Calculated properties

Calculations on TiSHCl (space group R3m) (+0.8% biaxial strain in the (0001) plane) with HSE06+D3 yield an electron effective mass of 1.85 m₀. With r2SCAN, we obtain for stannite SnHgCu2Se4 (+1.2% biaxial strain in the (001) plane) a lattice strain perpendicular to the (001) planes of -1.629 %. With r2SCAN, we obtain for RuSrBa2S6 (space group I4/m) a net spin moment of 0.01 Bohr magnetons per atom. With PBEsol, we obtain for Ga6P2AsSb3 (space group P3m1) a bulk modulus of 61 GPa. Calculations on Ni3Sb2 (space group Ibam) with HSE06 yield a volume per atom of 15.5 Å³/atom. Calculations on PdSnTe3Se (space group P3m1) (+0.75% biaxial strain in the (0001) plane) with r2SCAN yield an electronic density of states near the Fermi level (within about 0.2 eV) of 0.388 states/eV per atom, a total energy per atom referenced to zero strain of 0.869 meV atom⁻¹ and a mean in-plane normal stress in the tension-positive convention of 0.653 GPa. With r²SCAN+D4, we obtain for Mg4RbSb3 (space group P4/mmm) a hole effective mass mh* harmonically averaged over directions of 0.555 m₀. With HSE06, we obtain for Cu3Co (space group Cmcm) (spins up-up-down-down) a net spin moment of 0.00 Bohr magnetons per atom. Calculations on SnCdPb2Se4 (space group P3m1) with r2SCAN yield a ΔHf of -0.47 eV/atom. With r2SCAN, we obtain for GaPdBa (space group P21/c) an electronic density of states near the Fermi level (within about 0.4 eV) of 0.595 states/eV per atom. With HSE06, we obtain for YNaK2Cl6 (space group R-3) (-1.5% biaxial strain in the (0001) plane) a cell parameter a of 7.404 angstrom, a cell parameter along the c axis of 18.50 angstrom, a theoretical density of 2.284 g/cm^3, a nearest-neighbor distance averaged over all atoms of 2.740 angstrom, a minimum distance from Na to its nearest neighbors of 2.786 angstrom and a longest center-to-vertex distance in the Na coordination polyhedron of 2.786 angstrom. With PET-OMAD-S+D3(BJ) (machine-learned potential), we obtain for COSe (space group R3m) (at 4 GPa) a volume per atom of 16.5 Å³/atom.